DFT results

compound  system  method  remark  result
isolated neutral B–Rb atom pair  lowest electronic state found, relative to the separate atoms  scalar-relativistic CCSD(T)  not checked against measurements  interaction energy (0.125 Å apart) 8777.0 eV; interaction energy (0.15 Å apart) 6333.5 eV; interaction energy (0.2 Å apart) 3650.8 eV; interaction energy (0.25 Å apart) 2346.2 eV; interaction energy (0.3 Å apart) 1619.8 eV; interaction energy (0.35 Å apart) 1139.8 eV
an isolated pair of neutral V and In atoms  lowest electronic state found, relative to the separate atoms  scalar-relativistic LDA  not checked against measurements  interaction energy (0.25 Å apart) 11438.8 eV; interaction energy (0.3 Å apart) 7379.8 eV; interaction energy (0.35 Å apart) 4965.2 eV; interaction energy (0.4 Å apart) 3469.9 eV; interaction energy (0.45 Å apart) 2503.7 eV; interaction energy (0.5 Å apart) 1857.9 eV
isolated neutral Cl–Pd atom pair  lowest electronic state found, relative to the separate atoms  scalar-relativistic r²SCAN  not checked against measurements  interaction energy (2 Å apart) -2.778 eV
isolated neutral Co–In atom pair  lowest electronic state found, relative to the separate atoms  scalar-relativistic PBE0  not checked against measurements  interaction energy (1.3 Å apart) 40.65 eV; interaction energy (1.4 Å apart) 26.17 eV; interaction energy (1.5 Å apart) 16.91 eV; interaction energy (1.6 Å apart) 10.51 eV; interaction energy (1.8 Å apart) 3.682 eV; interaction energy (2 Å apart) 0.521 eV